Computed values

According to DFT-LDA, Rh3Sn in No. 194 has a calculated band gap of 0.0 eV.